With RPBE on r2SCAN geometries, we obtain for an Ga atom inserted into amorphous TiN (largest interstitial voids as initial sites, relaxed, arithmetic mean over sites) (remark: the same calculation in r2SCAN missed its lab check; a learned potential made the glass; a lower path may be missing; other atoms move most in some hops; an estimate, as the glass settled further at some sites; the glass settled further at some sites; single hops understate the barrier to diffusion) a saddle-point solution energy of the lowest-barrier hop vs. bulk Ga of 3.02 eV.

Calculations on an Li atom inserted into amorphous Ir45Ta55 (largest interstitial voids as initial sites, relaxed, arithmetic mean over sites) with DFT-r2SCAN (remark: not checked against measurements; a learned potential made the glass; some hops end in hardly any well) yield a saddle-point solution energy of the lowest-barrier hop vs. bulk Li of 1.72 eV.

With PBEsol on r2SCAN geometries, we obtain for an Ru atom inserted into amorphous Ta4N5 (largest interstitial voids as initial sites, relaxed, arithmetic mean over sites) (remark: the same calculation in r2SCAN missed its lab check; a learned potential made the glass; an estimate, as the glass settled further at some sites; the glass settled further at some sites; single hops understate the barrier to diffusion) a saddle-point solution energy of the lowest-barrier hop vs. bulk Ru of 1.86 eV.

Calculations on an Bi atom inserted into amorphous TiB2 (largest interstitial voids as initial sites, relaxed, arithmetic mean over sites) with RPBE on r2SCAN geometries (remark: the same calculation in r2SCAN missed its lab check; a learned potential made the glass; the glass settled further at some sites; an estimate, as the glass settled further at some sites; single hops understate the barrier to diffusion) yield a saddle-point solution energy of the lowest-barrier hop vs. bulk Bi of 7.36 eV.

Calculations on an Ge atom inserted into amorphous Ti42Si8N50 (largest interstitial voids as initial sites, relaxed, arithmetic mean over sites) with DFT-r2SCAN (remark: this method missed its lab check; a learned potential made the glass; an estimate, as the glass settled further at some sites; the glass settled further at some sites; other atoms move most in some hops; single hops understate the barrier to diffusion) yield a saddle-point solution energy of the lowest-barrier hop vs. bulk Ge of 2.60 eV.